Simulation summary

B2GP-PLYP-D3(BJ)//ωB97X-D3(BJ) run on gaseous XeF2, name: xenon difluoride (remark: not checked against measurements; this method's vertical and adiabatic electronic energies are in an impossible order, so at least one is poor) finished: vertical ionization energy = 12.23 eV, adiabatic ionization energy = 12.48 eV
DFT (r2SCAN) run on amorphous In-Ga-Zn oxide (In:Ga:Zn = 1:3:6), Zn atom (bonded to 4 O; 3.56 Å from the defect) at an O vacancy holding two H (charge +2; as one H on metal and a hydroxyl; the missing O was bonded to 4 Zn; nearest metals Zn at 1.8 Å, Zn at 2.1 Å, Zn at 2.7 Å, Zn at 2.9 Å and Ga at 3.5 Å) (remark: such values missed their lab check; a learned potential made the glass) finished: ⁶⁷Zn quadrupole coupling constant (C_Q) = 17.0 MHz, asymmetry ηQ of the quadrupole coupling tensor = 0.43
HSE06 + one-dimensional multiphonon theory run on diamond-cubic germanium in Fd-3m, V_Ge-P_Ge complex, net magnetization 0 μB (q = -1), 1 μB (q = -2) (remark: the spin is unsure; depends on the cell's size; other routes probably dominate; such values missed their lab check badly, and real capture can be far faster) finished: electron capture cross section by direct multiphonon emission at 300 K for the defect in charge state -1 = 2.8e-18 cm², electron capture cross section by direct multiphonon emission at 150 K for the defect in charge state -1 = 1.9e-20 cm², electron capture cross section by direct multiphonon emission at 450 K for the defect in charge state -1 = 2e-17 cm², Cn (300 K, direct multiphonon capture, defect charge q = -1 before capture) = 7e-11 cm³/s, Ea of the electron capture cross section around 300 K, defect initially in charge state -1 = 0.15 eV
r2SCAN+rVV10 run on polar orthorhombic ZrO2 (space group Pca2_1) with 6.25% of the cations replaced by Sc and 3.12% by Mo, fully relaxed, one Zr29Sc2MoO64 SQS, uniform shift-across (SA) switching path through Pbcm, O passing through the cation planes finished: mean anion displacement between the two polarization states, relative to the cations = 0.703 Å, effective anion charge averaged over the switching path = -2.02 e
DFT (r2SCAN) run on diffusion of the pair of substitutional Si and a vacancy on Al sites along the Σ5 (310)[001] symmetric tilt grain boundary in CsCl-type IrAl (remark: not checked against measurements) finished: ΔE_seg (reference: same defect in bulk IrAl, negative = segregation favored) = -0.25 eV
DFT (r2SCAN) run on amorphous multicomponent oxide with In, Ga and Zn cations in a mole ratio of 5:1:3, O atom (bonded to 3 In and 1 Zn; 1.73 Å from the defect) at interstitial H (charge -1; as a hydroxyl; nearest metals In at 2.5 Å, In at 2.5 Å, Zn at 2.5 Å, In at 2.6 Å and In at 2.7 Å) (remark: not checked against measurements; a learned potential made the glass; it may ionize in a larger cell; metals trap two of the electrons, and in HSE06 such forms are almost never as stable as charge +1; includes a lasting rearrangement of the glass; without the cell's charged background, about 0.2 eV higher per unit of positive charge; with the core hole its sign may differ) finished: initial-state oxygen 1s core-electron binding energy minus its mean value in the film without defects = -0.34 eV, initial-state contribution to the O 1s binding energy shift, referenced to the same atom with no defect present = -0.25 eV
harmonic transition-state theory on r2SCAN+rVV10//rev-vdW-DF2 run on reaction Sc(acac)3* → Sc(acac)2* + acac* on Al/Sc-terminated Al3Sc(111) precovered with 15.3 Al per nm², 2.03 nm² cell, acac: acetylacetonate (remark: the same calculation in rev-vdW-DF2 missed its lab check on clean surfaces' barriers; the surface itself rearranges; an adsorbed state may be short-lived; the barrier may be far too high, as the path may not begin at the reactant's lowest pose; DFT didn't follow the whole path; may be too fast, as any rise to the separated fragments isn't counted) finished: decadic logarithm of the forward rate coefficient in s⁻¹ at 200 °C = 7.3, decadic logarithm of the forward rate coefficient in s⁻¹ at 300 °C = 8.4, decadic logarithm of the forward rate coefficient in s⁻¹ at 400 °C = 9.2
rev-vdW-DF2 with HSE06 band edges run on rhombohedral Bi2Se3 in R-3m, P on Bi's site, with the pure elements as reservoirs (remark: not checked against measurements) finished: defect formation enthalpy with the Fermi energy at midgap = 1.09 eV, defect charge state q (EF at midgap) = 0.00 e
DFT (PBEsol) run on p(2×2)-O on Ru(0001) at a quarter monolayer in hcp hollows, band of the C-H stretch of CH3 bonded to N (the higher in wavenumber of 2 such; one mode per cell) at the reacting site after the step SiMe3(NMe2) → SiMe3* + NMe2*, 1.0 nm² per periodic cell (remark: not checked against measurements; the product may have lower forms) finished: infrared intensity I⊥ (per cell, field perpendicular to the surface plane) = 12 km/mol
r2SCAN+rVV10 run on alpha-cristobalite SiO2 (101) surface carrying 4.9 × 10¹⁴ single silanols/cm², loss peak (mostly the antisymmetric C-H stretch of CH3 bonded to Si) in the infrared difference spectrum (after less before, reacting groups only, field normal to the surface, 20 cm-1 line width) of the step O-SiMe3* + BCl3 → O-BCl2* + SiMe3Cl (earlier: SiMe3(NMe2) binds at O-H and loses NMe2 as HNMe2), 1.6 nm² per periodic cell (remark: such values missed their lab check in r2SCAN+rVV10; the product may have lower forms) finished: harmonic normal-mode frequency = 3097 cm-1
r2SCAN with HSE06 band edges run on Ga7AlAs8 in F-43m, Ir on Al's site, an ordered alloy (remark: a charge may not be stable) finished: highest stable charge state = 2 e, lowest stable defect charge state = -2 e
LAK on r2SCAN geometries run on indium gallium oxide (amorphous, 2 In per 1 Ga), O atom (bonded to 3 In and 1 Ga at 1.96 to 2.34 Å), melt-quench model no. 8, without defects (remark: such values missed their lab check; a learned potential made the glass) finished: ¹⁷O C_Q = 2.80 MHz
r2SCAN with half a core hole run on gallium zinc oxide (amorphous, 5 Ga per 1 Zn), O atom (neighbours Ga at 1.82 Å (which has 4 O), Ga at 1.96 Å (4 O), Zn at 2.07 Å (6 O)), quenched structure 6, no defects, broadening of 1 eV, energy axis shifted so the ZnO peak matches experiment (remark: not checked against measurements; a learned potential made the glass) finished: maximum cross-section σ_max of the 1st of 2 O K-edge absorption peaks = 1.24 Mb, peak absorption cross section at the oxygen K edge (2nd peak out of 2) = 0.64 Mb
DFT (r2SCAN) run on CuAu-I ordered InGaAs2 in P-4m2, Re_Ga, alternating In and Ga (001) planes (real alloy largely random), charge state 0 (remark: such values missed their lab check, which had only other elements; one k-point can split like atoms by about 0.3 eV) finished: initial-state Ga 2p BE shift vs. the perfect crystal (avg. of 4 atoms, 4.1 Å from defect center) = -0.07 eV, initial-state In 3d BE shift vs. the perfect crystal (avg. of 7 atoms, 4.2 Å from defect center) = -0.04 eV
optB88-vdW//rev-vdW-DF2 run on CHCHC* → CHC* + CH* on the Si-terminated HfSi(210) surface (b < c < a) (remark: not checked against measurements) finished: ΔrE for separately adsorbed species = 0.69 eV
PBEsol on r2SCAN geometries run on Nb-site Ge in amorphous NbN, averaged over sites (remark: not checked against measurements; a learned potential made the glass) finished: E_sub (vs. bulk Ge and bulk Nb) = 2.92 eV
hybrid DFT (HSE06) run on N on O's site in amorphous In-Zn oxide (In:Zn = 5:1), Fermi level at the conduction band minimum, against ½N2 and ½O2 (remark: a learned potential made the glass; not checked against measurements, and a related check on crystals missed) finished: root-mean-square deviation of the formation energy from its site average, charge -1 = 0.29 eV
DFT (PBEsol) run on antipolar orthorhombic (Pbca) HfO2 with Mg on 6.25% of the cation sites and compensating vacancies on 3.12% of the O sites, clamped to the polar phase's (111) plane at +2% biaxial strain, in its own lowest orientation, one quasi-random Hf30Mg2O62 cell (remark: not checked against measurements) finished: shortest edge length of the pseudo-cubic unit cell = 5.066 Å, second-longest pseudocubic lattice parameter = 5.082 Å, long-axis lattice parameter of the pseudocubic cell = 5.247 Å
harmonic transition-state theory on optB88-vdW//rev-vdW-DF2 run on dissociation CH3* → CH2* + H* on the mixed Co/Si-terminated CoSi(100) surface precovered with 6.8 CH3 per nm², slab cell with a surface area of 1.17 nm² (remark: the same calculation in rev-vdW-DF2 missed its lab check on clean surfaces' barriers; the layer rearranges into a higher form than its reference, and a lower one may exist) finished: decadic logarithm of the forward rate coefficient in s⁻¹ at 200 °C = 8.8, decadic logarithm of the forward rate coefficient in s⁻¹ at 300 °C = 9.6, decadic logarithm of the forward rate coefficient in s⁻¹ at 400 °C = 10.1, log10(k_rev/s⁻¹) at 300 °C, per site at unit coverages = 12.0
B3LYP-D4/C-PCM run on hydrolysis of the Si-O bond of a SiH(CH3)2-OSiH3 model cluster (silylated oxide or low-k film) under acidic attack by H3O⁺ in aqueous solution, 3 extra explicit H2O, [etchant] = 1 M, associative pathway (remark: this method missed its lab check; probably too high, as the hydronium must stay beside the bond) finished: rise in G at 25 °C evaluated between the same two points as the ωB97M-V barrier = 94.8 kJ/mol
DFT (r2SCAN) run on monoclinic ZrO2 in P21/c, S on O's site, charge +2, at a 3-fold site of O, C1 symmetry, atom: the defect's S, with 1 O and 3 Zr as neighbours finished: Einstein wavenumber ν̃_E in the stiffest direction with the remaining atoms held fixed = 467 cm-1, single-atom vibrational frequency along the axis of intermediate stiffness with all other atoms frozen = 352 cm-1, Einstein wavenumber along the softest principal axis (all other atoms fixed) = 282 cm-1
DFT (r2SCAN) run on orthorhombic YF3 in Pnma, H on F's site, on the 8d site with 3 Y + 8 F neighbours at a mean 2.55 Å finished: μ_H in the PAW sphere at defect charge state q = -1 = 0.00 μB, μ_H in the PAW sphere at defect charge state q = -3 = 0.00 μB
DFT (LDA) run on Sr5Ti4O13 in the Ruddlesden-Popper structure with potassium on strontium sites and tantalum on titanium sites (1 K and 1 Ta in 2 formula units), lowest-energy configuration located, stress-free, space-group symmetry C2, ideal Ruddlesden-Popper axes with a ≤ b, clamped single domain at 0 K (remark: the same calculation in r2SCAN+rVV10 missed its lab check; the cell is polar, so this may be a frozen ferroelectric's response) finished: ΔD/(ε0 ΔE) along b between E = ±1 MV/cm = 107, field-induced polarization along b at 1 MV/cm = 9.42 μC/cm², stored energy density U under an electric field of 1 MV/cm along b = 4.29 J/cm³
rev-vdW-DF2 run on reaction Hf(MeCp)(NH2)* → Hf(NH2)* + (MeCp)* on Hf/N-terminated HfN(100) (remark: this method puts whole depositions too far uphill) finished: ΔrE for separately adsorbed species = 1.37 eV
r2SCAN+rVV10 run on polar orthorhombic Hf0.5Zr0.5O2 (space group Pca2_1) with 3.12% of the cations replaced by Ba and 6.25% by Ta, 0 GPa, one Zr15Hf14Ta2BaO64 quasirandom supercell, spatially uniform +P to −P switching, tetragonal pathway finished: V/N_cation at the transition state = 34.01 Å^3, calculated bandgap energy (at the transition state) = 4.27 eV
DFT (r2SCAN) run on V_N + H near the Al2O3/Al0.25Ga0.75N(0001) interface, 1.5 Å inside Al0.25Ga0.75N from interface 1, Al2O3/Al0.25Ga0.75N on the (0001) Ga face (remark: one site in one model; the defect moves or rebonds away from this site; includes a wider rearrangement of the stack; not checked against measurements) finished: energy to release H into an interstitial site 5.0 Å into Al0.25Ga0.75N, Fermi level at the Al0.25Ga0.75N conduction-band minimum = 1.24 eV
r2SCAN+rVV10 run on L12 Al3Sc(111) / one sheet of h-BN / L12 Al3Sc(111) junction, listed from the bottom up, matched at 3:16:3 surface cells, each crystal's close-packed rows turned from the last one's by 30° then 30°, the two leads aligned, taking the sheet's zigzag rows (remark: the same calculation in r2SCAN missed its lab check; an idealized interface) finished: work of adhesion (between the h-BN and the upper Al3Sc) = 0.34 J/m²
rev-vdW-DF2 run on OH on the Si-terminated (111) surface of CoSi2 precovered with 9.9 N/nm², slab cell with a surface area of 1.12 nm² (remark: this method missed its lab check on clean surfaces; the surface itself rearranges; the layer rearranges into a higher form than its reference, and a lower one may exist; may include a further rebuilding of the surface) finished: formation energy ΔEf with respect to gaseous H2O and H2 = -2.24 eV, E_ads − E_ads(clean surface), positive if weaker = -1.54 eV
r2SCAN+rVV10 run on magnesium- and tantalum-codoped wurtzite GaN, with 16.7% and 8.33% of cation sites occupied, respectively, zero pressure, single Ga36Mg8Ta4N48 SQS realization, uniform (no nucleation or domain walls) switching through the layered hexagonal structure (remark: not checked against measurements) finished: ferroelectric switching energy barrier = 318.7 meV per formula unit, E_reversed − E_initial (dopants fixed in place) = 4.6 meV per formula unit, spontaneous polarization Ps (half the switched charge along c) = 129.0 μC/cm²
PBE0-D3(BJ)//ωB97X-D3(BJ) run on gas-phase dissociative ionization e⁻ + NbCl5(NMe3) → NbCl4(NMe3)⁺ + Cl + 2 e⁻ (remark: not checked against measurements) finished: reaction threshold energy from thermochemistry at 0 K = 9.86 eV
binary-encounter-Bethe (BEB) theory on G0W0 levels//ωB97X-D3(BJ) run on gaseous TeMe(OSiMe3), name: methyl(trimethylsiloxo)tellurium (remark: not checked against measurements) finished: electron kinetic energy at the ionisation cross-section peak (E_peak) = 68 eV
RPBE//rev-vdW-DF2 run on cleavage of SiH3N(CH3)2* into SiH2N(CH3)2* + H* on a tetragonal MoSi2(112) slab terminated by Si and pre-covered by 1.8 C6H6 per nm², slab cell with a surface area of 1.65 nm² (remark: the barrier may be too high, as the path starts above the reactants' lowest state; the clean surface's cell may differ in width) finished: change in apparent activation energy relative to the clean surface, both measured from the gas phase = 0.69 eV